CrC (space group Cmcm, No. 63)
functional: mBEEF
mean density of states in a window of roughly ±0.4 eV centred on E$_F$: 0.547 states/eV per atom

Sr2MnO3F (space group P4/nmm), K substituting for Sr (next to 5 F and 4 O), 25% K
functional: HSE06
remark: not the ground state
mean density of states in a window of roughly ±0.4 eV centred on E$_F$: 0.047 states/eV per atom
spin polarisation near the Fermi level: 100 %
net μ$_{spin}$ per cell: 7 μB
largest local spin magnetic moment μ$_{spin}$: 3.190 μB

NbCo4Ag (space group F-43m), neutral Nb-on-Co antisite, 24-atom cell
functional: PBEsol
mean density of states in a window of roughly ±0.4 eV centred on E$_F$: 1.204 states/eV per atom
spin polarisation near the Fermi level: -38.62 %
net μ$_{spin}$ per cell: 8.487 μB
largest local spin magnetic moment μ$_{spin}$: 0.916 μB

Y$_3$InO (space group P6$_3$/mmc, No. 194), Y-site La, doped with 16.7% lanthanum
functional: HSEsol
mean density of states in a window of roughly ±0.4 eV centred on E$_F$: 0.690 states/eV per atom